formula  case  method  remark  IP (average of both sides) [eV]  mean electron affinity of the two faces [eV]  calculated energy band gap (counting any surface states) [eV]
substrate-free alpha-Al2O3 film (R-3c corundum) with (11-20) orientation and 6 layers of cations  indexed on a 4.8 × 4.8 × 13.0 Å cell, with 2 × (O replaced by NH) on each face per 36 Å² cell  one-shot HSE06 on r2SCAN+rVV10 orbitals and geometries  not checked against measurements; sensitive to the arrangement of H; the k-mesh can miss a band edge  6.31  1.43  4.9